Crystal	Symmetry	Theory	Bulk modulus [GPa]
CaNi2Ga	P63/mmc	MACE-MPA-0 (machine-learned potential)	66
Pt$_{2}$AuGa$_{2}$	P4/mbm	PET-MAD-S 1.6 (machine-learned potential)	149